Computed values

orthorhombic Mo3WTe8 (#25), -1% uniaxial strain along [001] by optB88-vdW (remark: doubtful) -> electron band mass 0.49 m₀
orthorhombic AgAu7 (#47), +1.5% uniaxial strain along [001] by DFT (PBEsol) -> V/N 17.0 Å3/atom